DFT results

reaction 3 MoBr4(g) + SiCl4(g) + 8 H2(g) → Mo3Si(s) + 12 HBr(g) + 4 HCl(g)
functional: optB88-vdW//rev-vdW-DF2
remark: this method missed its lab check, putting depositions too far uphill
electronic reaction energy: 5.57 eV
reaction free energy with each gas at 1 bar (200 °C): 2.85 eV
reaction free energy with each gas at 1 bar (300 °C): 2.30 eV
reaction free energy with each gas at 1 bar (400 °C): 1.78 eV

the aqueous cleavage of the Si-O bond of Si(OCH2CH3)3-OCH2CH3 by water, 3 further explicit waters, in pure water, an alternative to the lowest path found, direct path with no adduct
functional: ωB97M-V/SMD//B3LYP-D4
remark: this method missed its lab check
Gibbs energy barrier at 25 °C (largest rise from the reactants or any minimum reached first): 101.4 kJ/mol

cubic metallic rhodium (Fm3̄m, no. 225), freestanding 1.32-nm-thick (111)-oriented thin film, thickness 6 ML, temperature 300 K, current direction [12̄1]
functional: r2SCAN
remark: not checked against measurements; magnetic here, unlike the bulk, perhaps spuriously; functionals differ widely on its moments
ballistic conductance per width: 30.7 G₀/nm
ballistic conductance per cross-sectional area: 1.80 ×10¹⁵ S/m²
ratio to the bulk's ballistic conductance per area: 0.782
ratio to the bulk's conductivity (at the same constant relaxation time): 0.650
share of the ballistic conductance in the majority spin channel: 47 %

aqueous [Ru(C2F3O2)(H2O)5]²⁺, octahedral, doublet, ligand bound by 1 carboxyl O; ligand, in any protonation state: trifluoroacetate
functional: B3LYP-D4/C-PCM with no outer waters
bond length from Ru to the ligand's carboxyl O: 2.007 Å
shortest bond length from Ru to water: 2.028 Å
longest bond length from Ru to water: 2.096 Å

polar orthorhombic HfO₂ with Ti substituting for 12.5% of the cations, (111) epitaxial film, -2% biaxial strain, alloy modeled by one Hf₂₈Ti₄O₆₄ SQS
functional: r2SCAN+rVV10
density: 10.162 g/cm³
effective polar phonon frequency: 314 cm-1

amorphous mixed oxide of indium, gallium and zinc in the atomic proportions 3:2:1, O atom (bonded to 1 In, 2 Ga and 1 Zn; 1.85 Å from the defect) at interstitial H (charge -1; as a hydroxyl; nearest metals Zn at 2.3 Å, Ga at 2.5 Å, In at 2.7 Å, In at 2.7 Å and In at 2.7 Å)
functional: HSE06 on r2SCAN geometries
remark: such values missed their lab check; a learned potential made the glass; it may ionize in a larger cell; metals trap two of the electrons, and in HSE06 such forms are almost never as stable as charge +1; includes a lasting rearrangement of the glass; the sign means little, as η is near 1
quadrupole coupling C_Q of ¹⁷O: -2.63 MHz

AlN(0001), with NH2 on three in four of the top Al atoms and NH3 on the rest, carrying the product of N-H* + Ru(EtCp)2 → N-Ru(EtCp)* + EtCpH, reaction Ru(EtCp)* + H2 → RuH* + EtCpH, 1.00 nm² cell, gas at 10 Pa
functional: transition-state theory on rev-vdW-DF2//r2SCAN+rVV10
remark: not checked against measurements; a higher saddle may lie on the way; the polar slab has an unscreened field; the precursor's own reaction is doubtful; the reference surface relaxed to a lower form
Arrhenius activation energy of the reaction from the adsorbed state (250 °C): 1.39 eV
log10 of the rate constant of the reaction from the adsorbed state in s⁻¹ (250 °C): -3.6
log10 of the reverse rate constant in s⁻¹ (250 °C): 10.8
log10 of the forward rate per site in s⁻¹, ignoring the reverse reaction (250 °C): -10.9

cubic copper (Fm3̄m, no. 225), freestanding 0.99-nm-diameter nanowire oriented along the [111] direction, resolved by projection on spheres around the atoms, axial current, 300 K, 42 atoms in the 1D unit cell
functional: r2SCAN
share of the ballistic conductance (on the undercoordinated atoms): 71.0 %

Ru(0001), with a quarter layer of O in hcp hollows (2×2), surface Ru atom (bonded to O and 9 Ru, and to B of the adsorbate; 1.2 Å below the adsorbate-free surface's top heavy atom) beside reacted BH3 (split into BH2 (on O and Ru) and H (on Ru)), coverage 0.99 per nm²
functional: r2SCAN ΔSCF on r2SCAN+rVV10 geometries
remark: its lab check passed, but had no case like this; other products may be lower
core-level Ru 3d5/2 binding energy (from the Fermi level, calibrated to one measured line): 280.06 eV
core-level Ru 3d5/2 binding-energy shift (relative to the substrate's own line): 0.07 eV
initial-state part of the Ru 3d5/2 shift (relative to the substrate's own line): 0.09 eV
final-state (screening) part of the Ru 3d5/2 shift (relative to the substrate's own line): -0.02 eV

an isolated pair of neutral Ni and Rh atoms, lowest electronic state found, spin-unrestricted
functional: scalar-relativistic r2SCAN
net number of unpaired spins (0.7 Å apart): 3
net number of unpaired spins (0.8 Å apart): 3
net number of unpaired spins (0.9 Å apart): 3
net number of unpaired spins (1 Å apart): 3
net number of unpaired spins (1.1 Å apart): 3
net number of unpaired spins (1.2 Å apart): 1

amorphous mixed oxide of indium, gallium and zinc in the atomic proportions 3:1:1, O atom (bonded to 2 In and 1 Ga; 3.39 Å from the defect) at interstitial H (charge +1; as a hydroxyl; nearest metals Ga at 2.5 Å, Zn at 2.6 Å, In at 2.7 Å, In at 2.9 Å and In at 3.1 Å)
functional: r2SCAN
remark: such values missed their lab check; a learned potential made the glass
quadrupole coupling C_Q of ¹⁷O: 4.58 MHz
field-gradient asymmetry η: 0.44

the reaction Ru(acac)3(g) + SiH3CH3(g) → RuSi(s) + 2 CH2CCCCH2(g) + 6 CO(g) + 19/2 H2(g), acac: acetylacetonate
functional: r2SCAN+rVV10//rev-vdW-DF2
remark: this method missed its lab check, putting depositions too far uphill
electronic reaction energy: 18.01 eV
reaction free energy with each gas at 1 bar (200 °C): 5.08 eV
reaction free energy with each gas at 1 bar (300 °C): 2.88 eV
reaction free energy with each gas at 1 bar (400 °C): 0.66 eV

cubic elemental silver (Fm3̄m, no. 225), Zr solute–vacancy exchange jump into a neighboring Ag site, migration path of 2.9 Å, initial-to-final site vector (0, 0.5, 0.5) in crystal coordinates
functional: r2SCAN + a wind-force scattering model
remark: this method missed its lab check; may depend on the cell's size
electron-wind coefficient K, the wind's effective charge times the resistivity (negative if pushed along the electron flow) (current along the jump): -617 μΩ cm

wet-etch step in which HF in water breaks the Si-C bond of the SiCN cluster model Si(NH₂)₃-CH₂SiH₃, 3 additional explicit water molecules, 1 M etchant, associative mechanism
functional: r2SCAN-D4/SMD//B3LYP-D4
remark: this method missed its lab check
Gibbs energy of the product complex relative to the separated reactants (25 °C): -134.7 kJ/mol

amorphous In-Ga-Zn oxide (In:Ga:Zn = 1:3:2), Zn atom (bonded to 5 O; 3.36 Å from the defect) at an O vacancy holding one H (charge -1; as H on metal; the missing O was bonded to 3 Ga; nearest metals Ga at 1.4 Å, In at 2.1 Å, Zn at 2.4 Å, Ga at 3.3 Å and Ga at 3.4 Å)
functional: HSE06 on r2SCAN geometries
remark: such values missed their lab check; a learned potential made the glass; metals trap two of the electrons, and in HSE06 such forms are almost never as stable as charge +1
quadrupole coupling C_Q of ⁶⁷Zn: -11.0 MHz

an isolated pair of neutral Mg and Te atoms, lowest electronic state found, head-on collision, by centre-of-mass energy
functional: scalar-relativistic r2SCAN
remark: not checked against measurements; the basis may hold a barely bound electron too tightly
distance of closest approach (at 3000 eV): 0.3569 Å

bond-breaking step that turns adsorbed CH₃NCH into adsorbed CH₂NCH plus hydrogen adatom on Hf/N-terminated HfN(100)
functional: rev-vdW-DF2
remark: not checked against measurements; the program warned about an electronic state
reaction energy (each species adsorbed separately): 0.57 eV

pristine (0001) facet of α-phase Al₂O₃, surface Al atom (bonded to 3 O, and to C of the adsorbate; 0.5 Å above the adsorbate-free surface's top heavy atom; one of 2 alike) beside reacted GaMe3 (split into CH3Ga (on O) and 2 × CH3 (on Al)), areal coverage of 0.73 per square nanometer
functional: HSE06 ΔSCF on r2SCAN+rVV10 geometries
remark: its lab check passed, but had no case like this; other products may be lower
core-level Al 2p3/2 binding-energy shift (relative to the substrate's own line): -1.05 eV

a-HfO₂/a-In₃GaZn₂O₈ interface with a nearby oxygen vacancy, distance to interface 2 = 5.5 Å, in a-HfO₂, Hf coordination number 3
functional: HSE06
remark: one site in one model; one charge is only metastable; not converged with the cell's size; a lower structure may be missing; this method missed its lab check
transition level above valence band of amorphous In3GaZn2O8 (+2/0): 4.14 eV
transition level below conduction band of amorphous In3GaZn2O8 (+2/0): -1.88 eV
transition level above valence band of amorphous HfO2 (+2/0): 4.05 eV
transition level below conduction band of amorphous HfO2 (+2/0): 1.50 eV

conversion of Ir(acac)(CO) to IrH(acac)(CH₃)(CO) by vapor-phase oxidative addition of CH₄, acac: acetylacetonate
functional: ωB97X-D3(BJ)
Hirshfeld charge on the Ir in the product: 0.27 e

clean Pt(111) surface, one impact of a neutral 6.8 eV Xe atom, target at 0 K, bombarded at 45° to the normal, line of incidence 1.61 and 0.84 Å from two Pt atoms in the top surface plane, when the incident particle experiences the largest force
functional: RPBE on r2SCAN geometries
remark: not checked against measurements; one trajectory, not a mean
potential energy (relative to the slab at rest and the projectile far away): 2.98 eV

clean TiC(100) slab, etch step HCl(g) → Cl (on 1 Ti) + H (on 1 C) (HCl breaking its H-Cl bond), cell area 1.21 nm²
functional: r2SCAN+rVV10
zero-point correction to the reaction energy (from the separated reactants to the product): 0.05 eV

otherwise chlorine-terminated Si(001)-2×1 surface, reaction Si3H8(g) → SiH(SiH3)2* + H* (dissociative adsorption) at the two atoms of one dimer (bare Si and bare Si), simulation cell of area 2.36 nm²
functional: RPBE//r2SCAN+rVV10
remark: not checked against measurements
adsorption energy before reaction (negative if bound): 0.27 eV
reaction energy (from the separated reactants to the product): -1.25 eV

bare C54-TiSi2(001), Cl atom (in Cl3Si; bonded to Si, and to Ti of the surface; one of 2 alike) of reacted SiCl4 (split into Cl3Si (on Si and Ti) and Cl (on Ti)), coverage 0.64 per nm²
functional: RPBE ΔSCF on r2SCAN+rVV10 geometries
remark: its lab check passed, but had no case like this; the thin slab distorts; the surface is metastable, as it has a lower form; other products may be lower
core-level Cl 2p3/2 binding energy (from the Fermi level, calibrated to one measured line): 200.08 eV

gas-phase dissociation TiCl3(NEtMe) → TiCl3 + NEtMe
functional: B2GP-PLYP-D3(BJ)//ωB97X-D3(BJ)
remark: not checked against measurements
bond dissociation energy at 0 K: 3.41 eV

SiH₃SiHSiH₃* → SiH₃SiH* + SiH₃* on Ni-terminated δ-Ni₂Si(100) (b < a < c)
functional: optB88-vdW//rev-vdW-DF2
remark: not checked against measurements; a bond is so stretched that an adsorbate may be little more than its pieces
reaction energy (each species adsorbed separately): -0.21 eV

entrance-channel complex of the gas-phase Ga(C₂H₅)₃ + OH → Ga(CH₃CH)(C₂H₅)₂ + H₂O abstraction, S = 1/2
functional: ωB97X-D3(BJ)
C-H distance (bond that the reaction breaks): 1.10 Å
C-H Mayer bond order (bond that the reaction breaks): 0.93
O-H distance (bond that the reaction forms): 3.12 Å
O-H Mayer bond order (bond that the reaction forms): 0.00

perovskite SrTiO₃ supercell of 8 formula units with 1 Ti replaced by Zn and another 2 by Ta, most favorable arrangement found, cell and ions relaxed, space group P1, pseudo-cubic axes with a ≤ b ≤ c, monodomain fixed-strain response at 0 K
functional: r2SCAN+rVV10 with PBEsol's Born charges and ε∞
remark: this method missed its lab check; a very soft mode makes the permittivity uncertain along one axis; the cell is polar, so this may be a frozen ferroelectric's response; its symmetry isn't settled; omits the quantum motion that keeps real SrTiO3 non-polar
mean static permittivity: 143
static permittivity along a: 181
static permittivity along b: 188
static permittivity along c: 61.5

a free-standing (001) film of 6 cation layers cut from polar orthorhombic (Pca21) Hf0.5Zr0.5O2, polar axis c, Hf and Zr in alternate planes, with 2 H2O taken up on each face and 1 × (H⁺ taken off on the positive face and H⁺ added on the negative face) per 26 Å² cell
functional: r2SCAN+rVV10
remark: not checked against measurements
spacing between cation layers 1 and 2 (counted from the polarization's positive face): 2.523 Å
spacing between cation layers 2 and 3 (counted from the polarization's positive face): 2.516 Å
spacing between cation layers 3 and 4 (counted from the polarization's positive face): 2.523 Å
spacing between cation layers 4 and 5 (counted from the polarization's positive face): 2.532 Å
spacing between cation layers 5 and 6 (counted from the polarization's positive face): 2.516 Å

fluorinated rutile SnO₂(110) (9.3 F/nm²), reaction SnCl4* → Sn vacancy + SnCl4(g) at a top Sn atom (originally bonded to 5 O and 1 F), cell area 1.29 nm²
functional: HSE06-D3(BJ)//r2SCAN+rVV10
remark: not checked against measurements; a state may be metastable; sensitive to the slab's thickness; the last uptake includes an O atom's return to its site
desorption energy of the etch product: 1.64 eV

La/Ge co-doped ZrO₂ (6.25/3.12 cat.%, antipolar o-phase, Pbca) with 1.56% of its O sites vacant for charge balance, relaxed lattice parameters and positions (zero stress), one Zr₂₉La₂GeO₆₃ SQS, no configurational averaging
functional: HSE06 on r2SCAN+rVV10 geometries
remark: not checked against measurements
energy relative to the polar Pca21 phase: 3.8 meV per formula unit

monoclinic IGZO (P2/m, no. 10), Si substituting for Ga adjacent to an In vacancy, Ga and Zn ordered in rows, charge -1, spin 1/2, on the In site with 6 O at a mean 2.19 Å, about C1 symmetry, nucleus: In with 6 O at 2.09 to 2.26 Å, 2.24 Å from the atom with the most spin
functional: PBEsol on HSE06 geometries
remark: the isotropic part lacks core polarization
isotropic ¹¹⁵In hyperfine coupling a: -83.5 MHz
axial ¹¹⁵In hyperfine coupling b (A∥ = a + 2b): -1.85 MHz